Computed values

* amorphous InGaO_x (In/Ga = 1/2), O atom (bonded to 1 In and 2 Ga; 3.48 Å from the defect) at interstitial H (charge -1; as a hydroxyl; nearest metals Ga at 2.4 Å, Ga at 2.4 Å, Ga at 2.5 Å, Ga at 2.7 Å and In at 2.9 Å): DFT (r2SCAN) (remark: not checked against measurements; a learned potential made the glass; metals trap two of the electrons, and in HSE06 such forms are almost never as stable as charge +1; includes a lasting rearrangement of the glass; without the cell's charged background, about 0.2 eV higher per unit of positive charge; with the core hole its sign may differ) initial-state O 1s core-level shift (CLS) from the mean O binding energy in the defect-free film 0.22 eV, defect-induced initial-state shift in the O 1s binding energy of the same atom 0.32 eV
* a-InGaZnO (In:Ga:Zn = 1:4:1), O atom (bonded to 1 In and 2 Ga; 2.68 Å from the defect) at an O vacancy (charge 0; the missing O was bonded to 1 In and 2 Ga; nearest metals Ga at 1.8 Å, In at 1.8 Å, Ga at 2.6 Å, Ga at 3.3 Å and Ga at 3.3 Å): DFT (r2SCAN) (remark: not checked against measurements; a learned potential made the glass; with the core hole its sign may differ) initial-state O 1s core-level shift (CLS) from the mean O binding energy in the defect-free film -0.60 eV, defect-induced initial-state shift in the O 1s binding energy of the same atom 0.22 eV
* amorphous InZnO_x (In/Zn = 1/1), O atom (bonded to 1 In and 2 Zn; to 2 In and 2 Zn without the defect; 2.78 Å from the defect) at interstitial H (charge -1; as a hydroxyl; nearest metals Zn at 2.5 Å, Zn at 2.5 Å, In at 2.6 Å, In at 2.9 Å and In at 3.1 Å): DFT (r2SCAN) (remark: not checked against measurements; a learned potential made the glass; it may ionize in a larger cell; metals trap two of the electrons, and in HSE06 such forms are almost never as stable as charge +1; includes a lasting rearrangement of the glass; without the cell's charged background, about 0.2 eV higher per unit of positive charge; with the core hole its sign may differ) initial-state O 1s core-level shift (CLS) from the mean O binding energy in the defect-free film -0.18 eV, defect-induced initial-state shift in the O 1s binding energy of the same atom -0.23 eV
* a-InGaZnO (In:Ga:Zn = 2:1:3), O atom (bonded to 2 Ga and 1 Zn; to 1 In, 2 Ga and 1 Zn without the defect; 3.49 Å from the defect) at an O vacancy (charge +2; the missing O was bonded to 3 In and 1 Ga; nearest metals In at 2.2 Å, In at 2.3 Å, In at 2.5 Å, Ga at 2.6 Å and Ga at 3.1 Å): DFT (r2SCAN) (remark: not checked against measurements; a learned potential made the glass; without the cell's charged background, about 0.2 eV higher per unit of positive charge; with the core hole its sign may differ) initial-state O 1s core-level shift (CLS) from the mean O binding energy in the defect-free film 0.73 eV, defect-induced initial-state shift in the O 1s binding energy of the same atom -0.23 eV
* amorphous GaZnO_x (Ga/Zn = 1/5), O atom (bonded to 1 Ga and 2 Zn; 1.68 Å from the defect) at interstitial H (charge +1; as a hydroxyl; nearest metals Zn at 2.3 Å, Zn at 2.3 Å, Zn at 2.4 Å, Zn at 2.6 Å and Zn at 2.9 Å): DFT (r2SCAN) (remark: not checked against measurements; a learned potential made the glass; without the cell's charged background, about 0.2 eV higher per unit of positive charge; with the core hole its sign may differ) initial-state O 1s core-level shift (CLS) from the mean O binding energy in the defect-free film 0.09 eV, defect-induced initial-state shift in the O 1s binding energy of the same atom 0.72 eV
* a-InGaZnO (In:Ga:Zn = 3:2:1), O atom (bonded to 1 In and 2 Ga; 2.43 Å from the defect) at an O vacancy with one H 2.3 Å away (charge -1; as H on metal; the missing O was bonded to 2 In and 2 Ga; the metals nearest to the vacant site are In at 1.8 Å, Ga at 2.2 Å, In at 2.4 Å, Ga at 2.4 Å and In at 2.8 Å): DFT (r2SCAN) (remark: not checked against measurements; a learned potential made the glass; metals trap two of the electrons, and in HSE06 such forms are almost never as stable as charge +1; without the cell's charged background, about 0.2 eV higher per unit of positive charge; with the core hole its sign may differ) initial-state O 1s core-level shift (CLS) from the mean O binding energy in the defect-free film 0.01 eV, defect-induced initial-state shift in the O 1s binding energy of the same atom 0.14 eV
* amorphous In-Ga-Zn oxide (In:Ga:Zn = 2:1:2), O atom (bonded to 3 In; 2.92 Å from the defect) at an O vacancy holding one H (charge -1; as H on metal; the missing O was bonded to 3 In and 1 Ga; nearest metals Ga at 1.8 Å, In at 2.2 Å, In at 2.4 Å, In at 2.5 Å and Ga at 3.4 Å): DFT (r2SCAN) (remark: not checked against measurements; a learned potential made the glass; it may ionize in a larger cell; metals trap two of the electrons, and in HSE06 such forms are almost never as stable as charge +1; without the cell's charged background, about 0.2 eV higher per unit of positive charge; with the core hole its sign may differ) initial-state O 1s core-level shift (CLS) from the mean O binding energy in the defect-free film -0.11 eV, defect-induced initial-state shift in the O 1s binding energy of the same atom 0.05 eV
* amorphous InZnO_x (In/Zn = 1/2), O atom (neighbours Zn at 1.87 Å (which has 3 O), Zn at 1.99 Å (4 O), Zn at 2.00 Å (4 O), Zn at 2.03 Å (4 O); 2.8 Å from the defect) at an O vacancy (charge +2; the missing O was bonded to 1 In and 3 Zn; nearest metals Zn at 1.6 Å, Zn at 2.2 Å, Zn at 2.2 Å, In at 3.2 Å and In at 3.3 Å): DFT (r2SCAN) (remark: not checked against measurements; a learned potential made the glass; includes a lasting rearrangement of the glass; without the cell's charged background, about 0.2 eV higher per unit of positive charge; with the core hole its sign may differ) initial-state O 1s core-level shift (CLS) from the mean O binding energy in the defect-free film 0.88 eV, defect-induced initial-state shift in the O 1s binding energy of the same atom 0.69 eV